crystal & theory & remark & log10 of the forward rate constant in s⁻¹ at 200 °C & log10 of the forward rate constant in s⁻¹ at 300 °C & log10 of the forward rate constant in s⁻¹ at 400 °C & common logarithm of the rate constant of the back reaction in s⁻¹ per site, at 300 °C and unit coverages & log10 of the reaction probability per gas-surface collision at 300 °C \\
\hline
reaction CoCp(CO)2* → CoCp(CO)* + CO* on Al/Co-terminated CoAl(110) & harmonic transition-state theory on optB88-vdW//rev-vdW-DF2 & the same calculation in rev-vdW-DF2 missed its lab check on barriers; the program warned about an electronic state; it probably has a faster way to split & 12.0 & 12.0 & 12.1 & 5.4 & 0.0 \\